First-principles data

Compound	Space group	System	Functional	Result
Mg2GaSbN4	Pc	temperature: 300, grain: 20	r²SCAN	lattice thermal conductivity along c at 300 K by the Boltzmann equation in r2SCAN 52.85 W/(m K)
Sc₃BO₆	Pnma	-	HSE06	theoretical band gap 6.11 eV